Calculated properties

Crystal & System & Method & Remark & Result \\
\hline
self-trapped holes (a peroxide at charge +2) in amorphous Ga-Zn oxide (Ga:Zn = 1:2) & on atoms within a few Å of an O site at the top of the valence band, originally bonded to Zn at 1.89 Å, Zn at 1.94 Å, Zn at 1.96 Å, Zn at 1.97 Å & DD-PBE0 & a learned potential made the glass; not checked against measurements, and a related check on crystals missed; one site in one model & (2+/0) charge transition level below the CBM 2.98 eV; (2+/0) charge transition level above the VBM 1.00 eV \\
gas-phase reaction HfCl4 + Si(O)(OSiH3)2 → Hf(OSiCl(OSiH3)2)Cl3 & second reactant: a molecular model of a silanone, which is an Si=O; surface modeled: silica & ωB97X-D3(BJ) & - & r(Hf···Cl) in the product (cleaved bond) 4.90 Å; Mayer bond order of the broken Hf-Cl bond in the product 0.00; product Hf-O bond length (bond formed by the reaction) 1.92 Å; Hf-O Mayer BO (bond formed, product) 1.07; product Si-Cl bond length (bond formed by the reaction) 2.02 Å; Si-Cl Mayer BO (bond formed, product) 1.26 \\
amorphous InGaZnO_x (In/Ga/Zn molar ratio 1/2/1) & O atom (neighbours Ga at 1.80 Å (which has 3 O), Zn at 1.94 Å (4 O), In at 2.17 Å (6 O); 2.84 Å from the defect) at an O vacancy (charge +1; the missing O was bonded to 3 Ga; nearest metals Ga at 1.8 Å, Ga at 1.8 Å, Ga at 2.4 Å, Ga at 3.3 Å and Zn at 3.4 Å) & LAK on r2SCAN geometries & a learned potential made the glass; this form is never the stable one in HSE06 & local s spin magnetization inside the PAW sphere 0.005 electrons; p spin population ρp inside the atom's PAW sphere 0.069 electrons \\
am-HfO2 with a surface OH concentration of 6.7 per nm² & Cl atom (in Cl3Hf; bonded to Hf; one of 2 alike) of the adsorbed product of the step O-H* + HfCl4 → O-HfCl3* + HCl, θ = 0.84 nm⁻² & r2SCAN on r2SCAN+rVV10 geometries & one small patch, and a learned potential made the glass; the product may have lower forms & atoms-in-molecules (AIM) charge on Cl in the ground state -0.65 e; net Bader charge of the core-ionized chlorine atom, core-hole charge included 0.10 e; gain in QTAIM electron population of the adsorbate due to the core hole (exaggerates the charge transfer) 0.21; difference between the highest and lowest initial-state Cl 2p3/2 shifts of like atoms 0.34 eV \\